Computed values

r²SCAN run on Ag₄O₅Te (C2/c) finished: bulk modulus = 66 GPa
r²SCAN run on Ni2In-type CaF2 (P63/mmc) finished: mass density = 3.60 g/cm^3, energy relative to competing phases = 191 meV/atom; vs measured: CaF2 (CaF2 type, Fm-3m): density 3.18 g/cm³
r2SCAN+rVV10 run on NaLi2Al3Sb2Te2Br2 (P3m1) finished: formation energy per atom = -0.8 eV atom⁻¹
r2SCAN+rVV10 run on LuPd (Cmcm), (001) face finished: WF = 3.7 eV
r²SCAN run on AgCTi₂ (Pmmn) finished: formation energy per atom = -0.5 eV atom⁻¹
r²SCAN run on N₆Tb₅Zr (P6₃/mmc) finished: bulk modulus = 184 GPa
HSE run on As₂MoO₁₂Th₂ (C2/c) finished: computed bandgap energy = 5.2 eV
r2SCAN+U+rVV10 run on I₄MnPt (P4₂/mcm), (210) face (remark: perhaps lowered by a distortion) finished: surface formation energy = 0.1 J/m2
r²SCAN run on AsMnNTh (P4/nmm) finished: mass density = 8.20 g/cm^3, energy relative to competing phases = -167 meV/atom, cohesion energy = 5.64 eV atom⁻¹
r2SCAN+rVV10 run on Bi₂C₄CsSe (P2/m) finished: average surface energy γ_avg of the Wulff particle = 0.43 J/m2, dominant facet family's share of the equilibrium crystal shape (ECS) area = 74 %, Wulff shape flatness = 5.42, Wulff shape elongation = 1.04, Wadell sphericity of the Wulff polyhedron = 0.59, E_form (5 nm NP) = -0.149 eV atom⁻¹
r²SCAN run on TlGa12As13 (R3) finished: cell volume per atom = 23 Å3/atom
r²SCAN run on Sm3Er2Pt2Pb (I-42m) finished: formation energy per atom = -0.9 eV atom⁻¹
r²SCAN run on BaBeMgTe₃ (Cmcm) finished: mass density = 5.12 g/cm^3, cohesion energy = 3.53 eV atom⁻¹
r²SCAN run on IrO₁₂Sc₆ (R3̄) (remark: the magnetic order is undecided) finished: net magnetization = 0.2 μB/atom
r²SCAN run on O₂SrZn (P3₁21) finished: modulus of elasticity in shear = 33 GPa, modulus of elasticity = 89 GPa
r²SCAN run on C₁₂Hf₆KO₆RbTi₉ (P312) finished: cell volume per atom = 12 Å3/atom
r²SCAN run on ordered ZnBeSe₀.₅S₁.₅ (Pmn2₁) finished: net magnetization = 0.0 μB/atom
DFT-LDA run on Pd₂ScSn₂Ti (P4̄m2) finished: net magnetization = 0.0 μB/atom
r2SCAN+rVV10 run on PbSn7Te8 (R3m) finished: mass density = 6.62 g/cm^3, energy relative to competing phases = 4 meV/atom, cohesion energy = 3.27 eV atom⁻¹
r2SCAN+U+rVV10 run on Mg₃NiO₄ (Pm3̄m) finished: net magnetization = 0.0 μB/atom
r²SCAN run on RaAg2GeS4 (I222) finished: computed bandgap energy = 1.2 eV
r2SCAN+rVV10 run on HfO₃Tl₂ (P2₁), (101) face finished: surface formation energy = 0.4 J/m2
a search for surface states (r2SCAN+rVV10) run on ordered MgBe₃Te₁.₅Se₂.₅ (P1) (remark: may differ on a face or cut of like energy) finished: computed extension of empty surface states into the gap from the conduction band edge = 0.21 eV, computed portion of the bandgap spanned by surface states = 0.21 eV
r²SCAN run on GaPtTb (Pnma), (101) face (remark: on (101), nearest to Pt and Tb) finished: adsorption energy ΔE_ads of CH₄ dissociated into neighboring fragments, calculated with r2SCAN = 0.19 eV
r²SCAN run on BBa₁₂Pd₂₃ (P3m1), hydrogen in an interstitial position finished: binding energy of a single interstitial H atom = 0.43 eV, relaxation volume of one H interstitial = 4.3 Å3, change in total magnetic moment of the cell on adding one H atom = 0.00 μB
r²SCAN run on SnGe25Si14 (P-4) finished: hydrogenic donor ionization energy E_D = 7.8 meV, donor Bohr radius = 65.3 Å, static relative permittivity ε_r screening a point charge = 14.2
r²SCAN run on CaYPS (Pmmn), neutral S vacancy, S-rich finished: defect formation energy = 4.8 eV
r2SCAN+U run on Ba₂O₁₃Sr₃V₃ (P3̄) finished: bulk modulus = 69 GPa
r²SCAN run on LuOs₃ReTa₃ (R3̄m), (011̄2) face finished: surface formation energy = 2.8 J/m2
r²SCAN run on TaMoN (P4/nmm) finished: formation energy per atom = -0.9 eV atom⁻¹
HSE06+D3 run on ZnAlSbTe (R3m) finished: net magnetization = 0.0 μB/atom
RPBE run on La2Ni2Al (Immm), (011) surface finished: RPBE adsorption energy of H = -0.64 eV, RPBE adsorption energy of N = -1.72 eV, RPBE adsorption energy difference E_ads(H) − E_ads(N) = 1.08 eV